Simulation summary

Within r2SCAN+SOC, V₆Ga₂C(101) surface (space group I4/mmm) (4.4 Å film) is found to have a vacuum work function of 4.20 eV.

A slab cut parallel to the (10-10) plane of SrLa₂Cu₆ (about 13 Å thick ({11-20} on the underlying hexagonal axes), with Ag for the outermost Cu) was studied in HSE06, where its vacuum work function equals 3.47 eV.

Within r²SCAN, a slab cut parallel to the (10-10) plane of Y₃PtZn₃Si₂ (about 12 Å thick (on the ordered crystal's own axes), with La for the outermost Y) is found to have a vacuum work function of 2.42 eV.

Within SG4, Mg₃La₂Zn₃(11-20) surface (space group R3m) (5.0 Å film) is found to have a vacuum work function of 3.35 eV.

The (110) surface of HfMoN (space group P4/nmm) (9.0 Å film) was studied in r2SCAN+rVV10+SOC, where its vacuum work function equals 3.75 eV.

An isolated sheet of IrSnS₄ (space group C2/m) (1 layer) was studied in HSE12, where its vacuum work function equals 7.01 eV.

Neutral Vac_Hf in a sheet of HfSe₃ (32-atom cell) was studied in r²SCAN (remark: doubtful), where its vacuum work function equals 5.61 eV.

Ta₃Al₂(100) surface (space group P4/mbm) (17.3 Å film) was studied in MGGAC, where its vacuum work function equals 4.41 eV.

Within HSE06, PdNiSn₄(001) surface (space group P2₁/c) (10.2 Å film) is found to have a vacuum work function of 4.22 eV.

Within HSE06, the (010) surface of Pd2Ni3GeSi3 (space group Amm2) (5.4 Å film) is found to have a vacuum work function of 4.81 eV.

Cr₂AlC(11-20) surface (space group R-3m) (5.6 Å film) was studied in PBEsol, where its vacuum work function equals 4.11 eV.

Within r2SCAN+SOC, MgLaGa₂Al(100) surface (space group I-4m2) (8.6 Å film) is found to have a vacuum work function of 3.91 eV.

Within HSE06, Ta₂MoCo₉(0001) surface (space group P-3m1) (6.2 Å film) (remark: doubtful) is found to have a vacuum work function of 4.98 eV.

The (010) surface of V4W5 (space group C2/m) (6.5 Å film) was studied in PBEsol, where its vacuum work function equals 4.92 eV.

Within r2SCAN+D3(BJ), neutral Te_Ga in a sheet of InGaTe₂ (36-atom cell) (remark: doubtful) is found to have a vacuum work function of 4.72 eV.

Within r2SCAN+SOC, MgAgF₄(001) surface (space group P2₁/c) (10.8 Å film) is found to have a vacuum work function of 7.14 eV.